r²SCAN + T-matrix and Boltzmann transport gives O_As in zincblende GaAs (off-centre O configuration, q = -1, n_def = 1 × 10^20 cm^-3, phonon–electron scattering omitted) (remark: this method missed its lab check on dopants that give free carriers; the defect's scattering is probably a little low; rough, as a distortion around the defect is nearly unstable) a κL (300 K, boundary MFP 20 nm) of 4.82 W m⁻¹ K⁻¹, a κL (300 K, boundary MFP 100 nm) of 8.04 W m⁻¹ K⁻¹ and a κL (300 K, boundary MFP 1000 nm) of 10.7 W m⁻¹ K⁻¹.
r²SCAN+rVV10//rev-vdW-DF2 predicts that the reaction Zn(C2H5)2* → Zn(C2H5)* + C2H5* on Co(0001) (remark: the same calculation in rev-vdW-DF2 missed its lab check; it probably has a faster way to split; no saddle, as the path falls straight to the products; a reactant or product has no intact minimum) has an energy of the highest point on the proposed path relative to the gas-phase reactant of -1.56 eV.
r²SCAN+rVV10 predicts that the reaction O-H* + Ru(acac)3 → O-Ru(acac)2* + Hacac (Ru(acac)3 = tris(acetylacetonato)ruthenium) on a-TiO2 (4.1 OH/nm²) (1.46 nm² supercell) (remark: one patch of a glass that a learned potential made; the saddle covers only part of the step) has a ZPE contribution to the energy of the transition state measured from the separated reactants of 0.02 eV.
LAK on r²SCAN geometries predicts that an O atom (bonded to 1 Ga and 2 Zn; 2.92 Å from the defect) at interstitial H (charge -1; as H on metal; nearest metals Zn at 1.6 Å, In at 1.8 Å, Zn at 3.0 Å, Ga at 3.2 Å and In at 3.3 Å) in amorphous InGaZnO4 (cooled at 270 K/ps) (remark: such values missed their lab check; a learned potential made the glass; usually not the lowest form at this charge; includes a lasting rearrangement of the glass) has a C_Q (e²qQ/h) of ¹⁷O of -4.26 MHz.
PBEsol on r²SCAN geometries gives Hf on Cu's site at the top of the slip by 1/2[1-10] on (110) in Cu (No. 225) (remark: not checked against measurements; the reference site may not be converged) a ΔE_seg (site adjacent to the fault plane, nearest position, negative = segregation favored) of -0.231 eV and a segregation energy at the lowest-energy site near the fault (negative = bound) of -0.258 eV.
DFT (PBEsol) gives the FCC Ir symmetric tilt GB (Σ = 51, GB plane (117), misorientation axis [1-10]) (remark: the same calculation in r2SCAN missed its lab check) a grain boundary energy per unit area of 1.858 J/m².
r²SCAN+rVV10 predicts that the reaction Si-N + HCl → Si-Cl + H-N of one molecule with one Si-N bond in amorphous SiOCN with 11% H (modelled as Si40O40N18C10H14) (at one 1.74 Å bond picked as typical, with the attacked Si bonded to 3 O and 1 N, and the leaving N to 1 H and 2 Si at angles of 107° and 139° to the bond) (remark: this method missed its lab check on reaction energies; the glass is a bond-switching model; the attacked bond doesn't fully break) has an energy change on reaction, starting from the free gas and the gas-free glass (negative when favoured) of 0.76 eV.
PBEsol + defect scattering theory gives Sc_Al in AlSc (No. 221) (remark: not checked against measurements; may not be converged with the cell's size; it's magnetic in only some functionals) a residual resistivity per atomic percent in the dilute limit of 20.5 μΩ cm per at.%.
ωB97M-V//ωB97X-D3(BJ) gives the dissociation of BI2⁻ into BI and I⁻ in the gas phase (remark: not checked against measurements) a D(0 K) of 1.02 eV.
DD-PBE0 on r²SCAN geometries predicts that a single Ru impurity atom in glassy SiOₓ with x = 1.5 (charge state 0, averaged over cells) (remark: not checked against measurements; the glass is a bond-switching model; an electronic state is unsure; may be too low, as a lower state was found) has an Em for migration 10 Å away from the lowest-energy site of 4.18 eV.
HSE06 hybrid DFT gives S_O in bixbyite In2O3 (No. 206) (total magnetization (μB): 1 for q = +1, 0 for q = 0) (remark: one charge is never the lowest (negative U); the host also self-traps holes; from an extrapolated curve; such barriers missed their lab check, and real ones can be far lower) a hole capture barrier Eb (classical, CCD, initial charge state q = 0) of 0.02 eV.
DFT (PBEsol) gives antipolar o-Hf0.5Zr0.5O2 (Pbca) with uncompensated V_O on 3.12% of O sites (relaxed lattice parameters and positions (zero stress), one Hf16Zr16O62 SQS, no configurational averaging) (remark: not checked against measurements) a shortest cell edge in the pseudocubic setting of 5.008 Å, an intermediate pseudocubic lattice constant of 5.039 Å and a largest of the three pseudocubic cell lengths of 5.232 Å.
PBE0-D3(BJ)//ωB97X-D3(BJ) predicts that the gas-phase reaction HF + cyclo[OSiH2OSiH2OSiH2OSiH2] → HOSiH2OSiH2OSiH2OSiH2F (second reactant: a molecular model of a siloxane ring of four Si; surface modeled: silica) (remark: not checked against measurements) has an activation enthalpy at 298 K relative to the separated reactants on the singlet surface of 61.3 kJ mol⁻¹.
DFT-LDA predicts that polar orthorhombic (Pca21) HfO2 with Al on 12.5% of the cation sites and F on 6.25% of the anion sites (stress-free, one quasi-random Hf28Al4O60F4 cell, single domain, axis 1 the long one and 3 along the polarization as counted from fluorite) (remark: not checked against measurements; a more distorted form of the stress-free polar phase is lower) has an e33 of -1.41 C/m², an e31 of -2.24 C/m², an e32 of -1.67 C/m², an e15 of -0.39 C/m² and an e24 of 0.51 C/m².
binary-encounter-Bethe (BEB) theory on Hartree-Fock orbitals with an ωB97M-V threshold predicts that gaseous AlHMe (name: hydrido(methyl)aluminium) (remark: not checked against measurements) has a maximum total EI cross section of 7.25 Å² and a position of the maximum in the electron ionisation cross-section of 57 eV.
transition-state theory on optB88-vdW//r²SCAN+rVV10 gives the reaction O-[C3H9Si]* + HfCl4 → O-HfCl3* + [C3H9Si]Cl at a full inhibitor layer of (dimethylamino)trimethylsilane (bound by SiMe3(NMe2) + H* → SiC3H9* + C2H7N; 2.5 per nm²), less one molecule per cell, on a-HfO2 (6.7 OH/nm²) (at a gas pressure of 10 Pa, in a 1.19 nm² simulation cell) (remark: not checked against measurements; one patch of a glass that a learned potential made; with estimated vibrations) a log10 of the forward rate constant from the adsorbed state (s⁻¹) at 250 °C of -9.0.